Calculated properties

Compound & Symmetry & Method & ρ$_{calc}$ [g/cc] & Energy relative to competing phases [meV per atom] & Atomisation energy per atom [eV/atom] & D(E$_{F}$) [per eV per atom] \\
\hline
Ni$_{2}$Ac & Fd-3m, No. 227 & DFT (r2SCAN) & 10.71 & 140 & 4.35 & 0.39 \\
Ti$_{2}$HfC & Cmmm, No. 65 & DFT (r2SCAN) & 7.61 & 77 & 6.34 & 0.72 \\